DFT results

non-polar orthorhombic (Pbcn) Hf0.5Zr0.5O2, clamped to the polar phase's (001) plane at -1% biaxial strain, in its own lowest orientation, one quasi-random Hf16Zr16O64 cell | r²SCAN+rVV10 | effective coordination number of Hf: 5.8 | mean bond length of Hf: 2.084 Å | effective coordination number of Zr: 5.8 | mean bond length of Zr: 2.097 Å | effective coordination number of O: 2.9 | mean bond length of O: 2.090 Å
antipolar orthorhombic Pbca HfO2, in-plane cell vectors of the polar phase's (001) plane scaled by -3% biaxial strain, own orientation of lowest energy | r²SCAN+rVV10 | effective coordination number of Hf: 6.8 | mean bond length of Hf: 2.128 Å | effective coordination number of O: 3.4 | mean bond length of O: 2.125 Å